First-principles data

- Pt2Al3 in #164, +2.4% uniaxial strain parallel to [0001]: DFT (r2SCAN) (remark: without LO-TO splitting) highest Γ-point phonon frequency 336 cm^-1
- Ta4NbW5 in #123: DFT-PBEsol (remark: without LO-TO splitting) highest Γ-point phonon frequency 245 cm^-1
- VMn2Al5 in #139: SevenNet-l3i5 (machine-learned potential) (remark: without LO-TO splitting) highest Γ-point phonon frequency 344 cm^-1
- CoReAs2 in #194: MACE-MPA-0 (machine-learned potential) (remark: without LO-TO splitting) highest Γ-point phonon frequency 220 cm^-1
- CaHgAs in #12: DFT-PBEsol (remark: without LO-TO splitting) highest Γ-point phonon frequency 197 cm^-1
- W6Ru7 in R-3m: PET-OMat-S (machine-learned potential) (remark: without LO-TO splitting) highest Γ-point phonon frequency 315 cm^-1
- CuAu5Ga2Bi2 in P3m1: PET-OMat-S (machine-learned potential) (remark: without LO-TO splitting) highest Γ-point phonon frequency 183 cm^-1
- C5H7F2N5 in Pnma: SevenNet-0+D3(BJ) (machine-learned potential) (remark: without LO-TO splitting) highest Γ-point phonon frequency 3230 cm^-1
- Zr3CrIn2C2 in P3m1: SevenNet-l3i5 (machine-learned potential) (remark: without LO-TO splitting) highest Γ-point phonon frequency 542 cm^-1
- C14H22CuN4 in #2: HSE06+D3(BJ) (remark: doubtful: the cell isn't fully relaxed; without LO-TO splitting) highest Γ-point phonon frequency 3589 cm^-1
- Al2SiSe in #166: MACE-MPA-0 (machine-learned potential) (remark: without LO-TO splitting) highest Γ-point phonon frequency 288 cm^-1
- Au2ZnSnS4 in #112: MACE-MPA-0 (machine-learned potential) (remark: without LO-TO splitting) highest Γ-point phonon frequency 308 cm^-1